Calculated properties

* clean (110) surface of tungsten, reaction HfI4 → HfI3* + I* at a full inhibitor layer of bis(dimethylamino)dimethylsilane (bound by SiMe2(NMe2)2 → SiC4H12N* + C2H6N*; 1.3 per nm²), less one molecule per cell,, supercell area of 1.48 nm²: r2SCAN+rVV10 Hf–I distance of the forming or breaking bond in the activated complex 4.15 angstrom, I–W distance of the forming or breaking bond in the activated complex 3.58 angstrom